DFT results

1. CuFO2Sr2 (R-3m): r2SCAN meta-GGA ratio of bulk to shear moduli (K/G) 3.57, longitudinal sound velocity 4.33 km/s, v_t 1.96 km/s, average acoustic velocity 2.20 km/s, Debye temperature T_D 249 K, minimum lattice thermal conductivity 0.66 W/(m K)
2. KGaS2 (C2/c): r2SCAN meta-GGA r²SCAN bandgap excluding SOC 3.21 eV
3. OScY2Zr (P4/mmm): r2SCAN meta-GGA colour parameter L* 80, color coordinate a* 1, CIELAB b* 2, chroma C* 2
4. Cu2InPt (P4/mmm): r2SCAN meta-GGA density of states at the Fermi level with spin-orbit coupling 0.37 per eV per atom
5. Br6KMo (C2/c): r2SCAN+U+rVV10 mean K Bader volume 20.2 Å³, mean Mo Bader volume 13.2 Å³, mean Br Bader volume 35.3 Å³
6. Ga9SnY2 (P4/mmm): r2SCAN meta-GGA density of states at the Fermi level with spin-orbit coupling 0.44 per eV per atom
7. F6Ge2LiNa (C2/c): r2SCAN meta-GGA splitting of the top two valence bands 0.00 eV
8. InGa2Sn (Pmmn): r2SCAN meta-GGA ρλ along the worst axis 11.1 ×10⁻¹⁶ Ω m²
9. MoTa6 (C2/m): r2SCAN meta-GGA density of states at the Fermi level 1.04 per eV per atom
10. Cl3RbZn (Cmc21): r2SCAN+rVV10 splitting of the top two valence bands 0.00 eV
11. ScSiV (Pnma): r2SCAN meta-GGA mean Bader charge on scandium atoms 1.50 e, mean Bader charge on vanadium atoms 0.48 e, mean Bader charge on silicon atoms -1.98 e
12. NaCm2F9 (Cc): r2SCAN meta-GGA formation energy from the elements -3.4 eV/atom
13. IrPt2 (P-3m1): r2SCAN meta-GGA average interband ε₂ between 800 and 2500 nm 78
14. RbBi(SeO4)2 (R-3): r2SCAN + SOC valence-band spin-splitting energy 0.00 meV, valence-band spin-splitting coefficient α 0.00 eV Å, CB spin splitting 0.00 meV, spin-splitting strength α in the conduction band 0.00 eV Å
15. La3In4Ge (I4/mcm): r2SCAN meta-GGA atomic volume 29 Å^3/atom
16. GeRb2Zn (Cmcm): r2SCAN shifted to the HSE06 gap n_a(589 nm) 3.58, index of refraction for b-polarized light (589 nm) 5.29, n_c(589 nm) 4.64